| Crystal | Symmetry | Theory | Remark | Net magnetic moment [μB/atom] |
|---|---|---|---|---|
| Nb2AlB2 | Cmmm | r²SCAN | the magnetic order is undecided | 0.09 |
| TcN | F-43m, cubic | r2SCAN+rVV10 | - | 0.00 |
| AgI2Br | Cmcm, orthorhombic | vdW-DF3-opt2 | - | 0.00 |
| scheelite-type HoVO4 | - | GGA-PBEsol | 4f moments left out | 0.00 |
| Li2O | P63mc | r²SCAN | - | 0.00 |
| LiGaSi2N4 | Pc, monoclinic | r2SCAN+rVV10 | - | 0.00 |
| KScO2 | P63/mmc, hexagonal | r²SCAN | - | 0.00 |
| Mg2PdHg | Fm-3m | r²SCAN | - | 0.00 |
| Nb5Si3B | P63/mcm, hexagonal | r²SCAN | - | 0.00 |
| YNi2Be2C | I4/mmm | r²SCAN | - | 0.00 |
| GaZr2GeTe2 | P-4m2, tetragonal | r²SCAN | - | 0.00 |
| NaAgSe | Cmcm, orthorhombic | HSE | - | 0.00 |
| SrCu2O3 | Cmmm, orthorhombic | vdW-DF-cx | - | 0.00 |
| BaAl4O7 | P-31c, trigonal | r2SCAN+rVV10 | - | 0.00 |
| In4Te4SeS | Pc, monoclinic | r2SCAN+rVV10 | - | 0.00 |
| TlSnF3 | R3m, rhombohedral | r²SCAN | - | 0.00 |